DFT results

Crystal; Symmetry; System; Theory; Remark; Result
alpha-Al2O3; R-3c; Ca on Al's site next to Mg on Al's site, in its lowest form at each charge; HSE06; "the supercell may bias an open shell's anisotropy; not checked against measurements"; "lowest principal value of the elastic dipole (positive if it expands the crystal) (charge -1, Fermi level at the valence band top) 17.1 eV; middle principal value of the elastic dipole (positive if it expands the crystal) (charge -1, Fermi level at the valence band top) 28.4 eV; highest principal value of the elastic dipole (positive if it expands the crystal) (charge -1, Fermi level at the valence band top) 35.2 eV"
monoclinic HfO2; -; Si_Hf-Ta_Hf associate, global-minimum configuration found for each charge state; r2SCAN; not checked against measurements; "lowest principal value of the elastic dipole (positive if it expands the crystal) (charge -1, Fermi level at the valence band top) -6.0 eV; middle principal value of the elastic dipole (positive if it expands the crystal) (charge -1, Fermi level at the valence band top) 6.5 eV; highest principal value of the elastic dipole (positive if it expands the crystal) (charge -1, Fermi level at the valence band top) 9.8 eV"
zinc-blende GaAs; F-43m; Ga on As's site next to a vacancy of As, in its lowest form at each charge; r2SCAN; -; "lowest principal value of the elastic dipole (positive if it expands the crystal) (charge -1, Fermi level at the valence band top) -9.2 eV; middle principal value of the elastic dipole (positive if it expands the crystal) (charge -1, Fermi level at the valence band top) -1.1 eV; highest principal value of the elastic dipole (positive if it expands the crystal) (charge -1, Fermi level at the valence band top) 2.5 eV"
4H-SiC; P63mc; Mg on Si's site next to Ti on Si's site, in its lowest form at each charge; DD-r2SCAN; not checked against measurements; "lowest principal value of the elastic dipole (positive if it expands the crystal) (charge -2, Fermi level at the valence band top) 14.9 eV; middle principal value of the elastic dipole (positive if it expands the crystal) (charge -2, Fermi level at the valence band top) 20.3 eV; highest principal value of the elastic dipole (positive if it expands the crystal) (charge -2, Fermi level at the valence band top) 23.5 eV"
β-Si3N4; -; Si_N-Ti_Si associate, global-minimum configuration found for each charge state; DD-r2SCAN; "the spin is unsure; the supercell may bias an open shell's anisotropy; not checked against measurements"; "lowest principal value of the elastic dipole (positive if it expands the crystal) (charge +2, Fermi level at the valence band top) -2.4 eV; middle principal value of the elastic dipole (positive if it expands the crystal) (charge +2, Fermi level at the valence band top) 0.6 eV; highest principal value of the elastic dipole (positive if it expands the crystal) (charge +2, Fermi level at the valence band top) 17.0 eV"
cubic GaSb; -; V_Ga-H_i associate, global-minimum configuration found for each charge state; r2SCAN; not checked against measurements; "lowest principal value of the elastic dipole (positive if it expands the crystal) (charge -1, Fermi level at the valence band top) -7.7 eV; middle principal value of the elastic dipole (positive if it expands the crystal) (charge -1, Fermi level at the valence band top) -2.6 eV; highest principal value of the elastic dipole (positive if it expands the crystal) (charge -1, Fermi level at the valence band top) -1.9 eV"
HfSiO4; I41/amd; La_Hf-P_Si associate, global-minimum configuration found for each charge state; DD-r2SCAN; not checked against measurements; "lowest principal value of the elastic dipole (positive if it expands the crystal) (charge 0) 20.4 eV; middle principal value of the elastic dipole (positive if it expands the crystal) (charge 0) 25.5 eV; highest principal value of the elastic dipole (positive if it expands the crystal) (charge 0) 25.7 eV"
diamond cubic Si; Fd-3m; S on Si's site next to Sn on Si's site, in its lowest form at each charge; r2SCAN; -; "lowest principal value of the elastic dipole (positive if it expands the crystal) (charge +1, Fermi level at the valence band top) 5.0 eV; middle principal value of the elastic dipole (positive if it expands the crystal) (charge +1, Fermi level at the valence band top) 7.7 eV; highest principal value of the elastic dipole (positive if it expands the crystal) (charge +1, Fermi level at the valence band top) 7.7 eV"
rutile SnO2; P42/mnm; Fe_Sn defect, global-minimum configuration found for each charge state; DD-r2SCAN; "the supercell may bias an open shell's anisotropy; not checked against measurements"; "lowest principal value of the elastic dipole (positive if it expands the crystal) (charge 0) -14.2 eV; middle principal value of the elastic dipole (positive if it expands the crystal) (charge 0) -7.1 eV; highest principal value of the elastic dipole (positive if it expands the crystal) (charge 0) -4.1 eV"
B1 MgO; -; Li_Mg-N_O associate, global-minimum configuration found for each charge state; r2SCAN; "the supercell may bias an open shell's anisotropy; not checked against measurements"; "lowest principal value of the elastic dipole (positive if it expands the crystal) (charge +3, Fermi level at the valence band top) 10.2 eV; middle principal value of the elastic dipole (positive if it expands the crystal) (charge +3, Fermi level at the valence band top) 13.5 eV; highest principal value of the elastic dipole (positive if it expands the crystal) (charge +3, Fermi level at the valence band top) 25.1 eV"
wurtzite GaN; -; Be_Ga-S_N associate, global-minimum configuration found for each charge state; HSE06; not checked against measurements; "lowest principal value of the elastic dipole (positive if it expands the crystal) (charge 0) 4.0 eV; middle principal value of the elastic dipole (positive if it expands the crystal) (charge 0) 4.6 eV; highest principal value of the elastic dipole (positive if it expands the crystal) (charge 0) 7.7 eV"
baddeleyite (ZrO2); -; La_Zr-Si_Zr associate, global-minimum configuration found for each charge state; HSE06; not checked against measurements; "lowest principal value of the elastic dipole (positive if it expands the crystal) (charge -1, Fermi level at the valence band top) 0.0 eV; middle principal value of the elastic dipole (positive if it expands the crystal) (charge -1, Fermi level at the valence band top) 17.6 eV; highest principal value of the elastic dipole (positive if it expands the crystal) (charge -1, Fermi level at the valence band top) 21.3 eV"
2H-AlN; -; Hf_Al-Sc_Al associate, global-minimum configuration found for each charge state; DD-r2SCAN; not checked against measurements; "lowest principal value of the elastic dipole (positive if it expands the crystal) (charge +1, Fermi level at the valence band top) 18.5 eV; middle principal value of the elastic dipole (positive if it expands the crystal) (charge +1, Fermi level at the valence band top) 21.0 eV; highest principal value of the elastic dipole (positive if it expands the crystal) (charge +1, Fermi level at the valence band top) 21.8 eV"
cubic diamond (C); -; Al_C-Sn_C associate, global-minimum configuration found for each charge state; HSE06; the pair may not be bound; "lowest principal value of the elastic dipole (positive if it expands the crystal) (charge -1, Fermi level at the valence band top) 53.4 eV; middle principal value of the elastic dipole (positive if it expands the crystal) (charge -1, Fermi level at the valence band top) 75.3 eV; highest principal value of the elastic dipole (positive if it expands the crystal) (charge -1, Fermi level at the valence band top) 87.8 eV"
HfZrO4; Pc; Mg on Hf's site next to W on Hf's site, an ordered alloy, in its lowest form at each charge; DD-r2SCAN; not checked against measurements; "lowest principal value of the elastic dipole (positive if it expands the crystal) (charge 0) -9.8 eV; middle principal value of the elastic dipole (positive if it expands the crystal) (charge 0) -5.1 eV; highest principal value of the elastic dipole (positive if it expands the crystal) (charge 0) -0.4 eV"
low quartz (SiO2); -; Al_Si-B_Si associate, global-minimum configuration found for each charge state; HSE06; "the supercell may bias an open shell's anisotropy; not checked against measurements"; "lowest principal value of the elastic dipole (positive if it expands the crystal) (charge -1, Fermi level at the valence band top) -4.3 eV; middle principal value of the elastic dipole (positive if it expands the crystal) (charge -1, Fermi level at the valence band top) -0.8 eV; highest principal value of the elastic dipole (positive if it expands the crystal) (charge -1, Fermi level at the valence band top) 3.9 eV"
fluorite CaF2; -; La_Ca-Na_Ca associate, global-minimum configuration found for each charge state; r2SCAN; not checked against measurements; "lowest principal value of the elastic dipole (positive if it expands the crystal) (charge 0) 5.6 eV; middle principal value of the elastic dipole (positive if it expands the crystal) (charge 0) 6.0 eV; highest principal value of the elastic dipole (positive if it expands the crystal) (charge 0) 6.4 eV"
CuAu-I ordered In0.5Ga0.5As; P-4m2; Nb_Ga defect, ordered alloy, lowest-energy configuration for each charge state; DD-r2SCAN; not checked against measurements; "lowest principal value of the elastic dipole (positive if it expands the crystal) (charge 0) 2.6 eV; middle principal value of the elastic dipole (positive if it expands the crystal) (charge 0) 3.7 eV; highest principal value of the elastic dipole (positive if it expands the crystal) (charge 0) 3.7 eV"
bixbyite In2O3; Ia-3; Hf_In-Mg_In associate, global-minimum configuration found for each charge state; HSEsol; "the supercell may bias an open shell's anisotropy; not checked against measurements"; "lowest principal value of the elastic dipole (positive if it expands the crystal) (charge +1, Fermi level at the valence band top) -7.3 eV; middle principal value of the elastic dipole (positive if it expands the crystal) (charge +1, Fermi level at the valence band top) -5.4 eV; highest principal value of the elastic dipole (positive if it expands the crystal) (charge +1, Fermi level at the valence band top) -2.4 eV"
beta-Ga2O3; C2/m; Hf on Ga's site next to interstitial H, in its lowest form at each charge; HSE06; not checked against measurements; "lowest principal value of the elastic dipole (positive if it expands the crystal) (charge 0) 10.2 eV; middle principal value of the elastic dipole (positive if it expands the crystal) (charge 0) 14.1 eV; highest principal value of the elastic dipole (positive if it expands the crystal) (charge 0) 15.3 eV"
ZrSiO4; I41/amd; P_Si-H_i associate, global-minimum configuration found for each charge state; DD-r2SCAN; "the pair may not be bound; not checked against measurements"; "lowest principal value of the elastic dipole (positive if it expands the crystal) (charge +2, Fermi level at the valence band top) -2.0 eV; middle principal value of the elastic dipole (positive if it expands the crystal) (charge +2, Fermi level at the valence band top) -0.2 eV; highest principal value of the elastic dipole (positive if it expands the crystal) (charge +2, Fermi level at the valence band top) 5.7 eV"
cubic InP; F-43m; O_P-Sn_In associate, global-minimum configuration found for each charge state; DD-r2SCAN; -; "lowest principal value of the elastic dipole (positive if it expands the crystal) (charge 0) -11.6 eV; middle principal value of the elastic dipole (positive if it expands the crystal) (charge 0) -11.6 eV; highest principal value of the elastic dipole (positive if it expands the crystal) (charge 0) 2.2 eV"
α-Ge; -; C_Ge-Ga_Ge associate, global-minimum configuration found for each charge state; HSE06; -; "lowest principal value of the elastic dipole (positive if it expands the crystal) (charge -1, Fermi level at the valence band top) -12.6 eV; middle principal value of the elastic dipole (positive if it expands the crystal) (charge -1, Fermi level at the valence band top) -12.6 eV; highest principal value of the elastic dipole (positive if it expands the crystal) (charge -1, Fermi level at the valence band top) -12.0 eV"
rutile GeO2; P42/mnm; Pt_i defect, minimum-energy geometry along the jump path; PBEsol; not checked against measurements; "lowest principal value of the elastic dipole (positive if it expands the crystal) (charge +2, Fermi level at the valence band top) 29.7 eV; middle principal value of the elastic dipole (positive if it expands the crystal) (charge +2, Fermi level at the valence band top) 33.4 eV; highest principal value of the elastic dipole (positive if it expands the crystal) (charge +2, Fermi level at the valence band top) 43.3 eV"